Simulation summary

Q: What does PBEsol+SOC give for a neutral ruthenium antisite on the aluminum site (RuAl) in AlRuNbMg (F-43m) (32-atom host supercell) (remark: doubtful: the moment doesn't fit the electron count, so bands are partly filled on this k-mesh)?
A: The total spin moment m_s of the cell is 4.093 μB, the maximum site-projected spin moment is 1.559 μB and the largest single-atom μ_orb (magnitude) is 0.138 μB.

Q: What does HSE06 give for a molybdenum dopant on an aluminum site (MoAl) in nickel aluminate (I41/amd) (site fraction 1/8)?
A: The total spin moment m_s of the cell is 8.993 μB and the maximum site-projected spin moment is 1.721 μB.

Q: What does mBEEF give for an aluminum dopant on a silicon site (AlSi) in cubic barium disilicide (site fraction 1/32)?
A: The total spin moment m_s of the cell is 1 μB and the maximum site-projected spin moment is 0.082 μB.

Task: estimate the PBEsol result for an oxygen dopant on a fluorine site (OF) (site 2 of 5) in K2HTiF7 (P21/m) (site fraction 1/28).
Answer: total spin moment m_s of the cell 1 μB

Q: What does optB86b-vdW give for a rhodium dopant on a copper site (RhCu) in 2H delafossite copper aluminum oxide (25% Rh-doped) (remark: doubtful)?
A: The total spin moment m_s of the cell is 0.191 μB and the maximum site-projected spin moment is 0.171 μB.

Q: What does HLE17 give for a cadmium dopant on an yttrium site (CdY) in orthorhombic yttrium orthoaluminate (site fraction 1/8)?
A: The total spin moment m_s of the cell is 1.003 μB and the maximum site-projected spin moment is 0.158 μB.

Task: estimate the PBEsol+SOC result for a neutral Si vacancy in MgZrSi2O7 (C2) (33-atom cell).
Answer: total spin moment m_s of the cell 3.999 μB, maximum site-projected spin moment 0.709 μB and largest single-atom μ_orb (magnitude) 0.005 μB

Q: What does OFR2 give for a tantalum dopant on a lutetium site (TaLu) in lutetium pyrosilicate (C2/m) (site fraction 1/6)?
A: The total spin moment m_s of the cell is 2 μB and the maximum site-projected spin moment is 1.368 μB.

Q: What does rMS-RPBEl give for a neutral cesium-site vacancy (VCs) (4-fold site) in ZnCs4As2 (R-3m) (28-atom host supercell) (remark: doubtful: the moment doesn't fit the electron count, so bands are partly filled on this k-mesh)?
A: The total spin moment m_s of the cell is 0.889 μB and the maximum site-projected spin moment is 0.052 μB.

Q: What does r²SCAN give for a sodium dopant on a zinc site (NaZn) in ilmenite-type zinc metastannate (site fraction 1/8)?
A: The total spin moment m_s of the cell is 1 μB and the maximum site-projected spin moment is 0.049 μB.

Task: estimate the OFR2 result for a nitrogen dopant on an oxygen site (NO) (4-fold site) in lithium superoxide (P21/c) (site fraction 1/32) (remark: doubtful: the moment doesn't fit the electron count, so bands are partly filled on this k-mesh).
Answer: total spin moment m_s of the cell 1.901 μB and maximum site-projected spin moment 0.330 μB

Task: estimate the HSE06 result for a zirconium dopant on a titanium site (Zr_{Ti}) (6-fold site) in VTi3Te6 (R-3) (site fraction 1/12) (remark: doubtful).
Answer: total spin moment m_s of the cell 4.005 μB and maximum site-projected spin moment 2.393 μB

Task: estimate the r2SCAN+D3(BJ)-ATM result for a niobium dopant on a tin site (NbSn) in Ruddlesden-Popper barium orthostannate (I4/mmm) (site fraction 1/5).
Answer: total spin moment m_s of the cell 1 μB and maximum site-projected spin moment 0.534 μB

Task: estimate the r2SCAN+D3(BJ)-ATM result for a tellurium dopant on a bromine site (TeBr) in Ba2CN2Br2 (C2/m) (site fraction 1/8).
Answer: total spin moment m_s of the cell 1 μB and maximum site-projected spin moment 0.641 μB

Task: estimate the MGGAC result for a neutral Rb vacancy in Rb2MgMnF6 (P4/mmm) (30-atom cell) (remark: not the ground state).
Answer: total spin moment m_s of the cell 13.98 μB and maximum site-projected spin moment 4.482 μB

Q: What does PBEsol give for an indium dopant on a silicon site (InSi) in wurtz-stannite FeCu2SiS4 (site fraction 1/4) (remark: doubtful: the moment doesn't fit the electron count, so bands are partly filled on this k-mesh)?
A: The total spin moment m_s of the cell is 16.82 μB and the maximum site-projected spin moment is 3.098 μB.

Q: What does r²SCAN give for a platinum dopant on a silicon site (PtSi) (site 1 of 2) in silica (P-1) (site fraction 1/12)?
A: The total spin moment m_s of the cell is 2 μB.

Task: estimate the LDA result for Pb substituting for Tl (site 1 of 2) in Tl6SBr4 (P4/mnc) (1 in 24) (remark: doubtful).
Answer: total spin moment m_s of the cell 0.003 μB and maximum site-projected spin moment 0.000 μB

Q: What does PBEsol give for a zinc dopant on an indium site (ZnIn) in wolframite indium tantalate (site fraction 1/4)?
A: The total spin moment m_s of the cell is 1 μB and the maximum site-projected spin moment is 0.102 μB.

Q: What does TM give for Au substituting for Zr in ZrO2 (P42/nmc) (1 in 16)?
A: The total spin moment m_s of the cell is 0.999 μB and the maximum site-projected spin moment is 0.363 μB.

Task: estimate the r²SCAN result for Ag substituting for Sr in SrAl4O7 (C2/c) (1 in 4).
Answer: total spin moment m_s of the cell 1 μB and maximum site-projected spin moment 0.467 μB

Task: estimate the PBEsol result for a titanium dopant on a uranium site (TiU) in UCaLiF8 (I-4) (site fraction 1/4).
Answer: total spin moment m_s of the cell 2 μB and maximum site-projected spin moment 0.643 μB

Q: What does AM05 give for a neutral magnesium-site vacancy (VMg) (4-fold site) in ordered Mg1.5Cd0.5SnO4 (C2/m) (28-atom host supercell) (remark: doubtful)?
A: The total spin moment m_s of the cell is 0.489 μB and the maximum site-projected spin moment is 0.099 μB.

Q: What does optB88-vdW give for a tellurium dopant on a chlorine site (TeCl) (6-fold site) in ordered Cs0.5Li0.5Cl (P4/nmm) (site fraction 1/16)?
A: The total spin moment m_s of the cell is 1.001 μB and the maximum site-projected spin moment is 0.428 μB.